{"formula": "TiV2Pt", "sg": "P42/mmc", "xc": "DFT-r2SCAN", "ΔH_f [eV atom⁻¹]": -0.56}
{"formula": "Ti4C2SbSe", "sg": "P-6m2", "xc": "DFT-r2SCAN", "ΔH_f [eV atom⁻¹]": -0.99}
{"formula": "LiVO2F2", "sg": "P21/c", "xc": "DFT-r2SCAN", "ΔH_f [eV atom⁻¹]": -2.84}
{"formula": "Na3Ce5Cl18", "sg": "P-6", "xc": "r²SCAN+U", "ΔH_f [eV atom⁻¹]": -2.57}
{"formula": "NbF4", "sg": "I4/mmm", "xc": "r²SCAN+rVV10", "ΔH_f [eV atom⁻¹]": -3.25}
{"formula": "Sr3MgZn8", "sg": "R3m", "xc": "DFT-r2SCAN", "ΔH_f [eV atom⁻¹]": -0.14}
{"formula": "KCrP2O5S2", "sg": "C2", "xc": "DFT-r2SCAN", "ΔH_f [eV atom⁻¹]": -1.94}
{"formula": "In2Ga5", "sg": "C2/m", "xc": "DFT-r2SCAN", "ΔH_f [eV atom⁻¹]": 0.05}
{"formula": "ScZr2", "sg": "C2/m", "xc": "DFT-r2SCAN", "ΔH_f [eV atom⁻¹]": 0.00}
{"formula": "LiTh2Si2", "sg": "P4/mbm", "xc": "DFT-r2SCAN", "ΔH_f [eV atom⁻¹]": -0.63}
{"formula": "Sn3B3O7F", "sg": "Pna21", "xc": "DFT-r2SCAN", "ΔH_f [eV atom⁻¹]": -2.15}
{"formula": "RbAcVS4", "sg": "P21/m", "xc": "r²SCAN+rVV10", "ΔH_f [eV atom⁻¹]": -1.71}
{"formula": "Sc2VPt9", "sg": "P4/mmm", "xc": "DFT-r2SCAN", "ΔH_f [eV atom⁻¹]": -0.92}
{"formula": "PuBrF2", "sg": "Cmcm", "xc": "DFT-r2SCAN", "ΔH_f [eV atom⁻¹]": -3.44}
{"formula": "ScZrS", "sg": "P4/nmm", "xc": "DFT-r2SCAN", "ΔH_f [eV atom⁻¹]": -1.33}
{"formula": "Cu9GaAl2", "sg": "P4/mmm", "xc": "DFT-r2SCAN", "ΔH_f [eV atom⁻¹]": -0.16}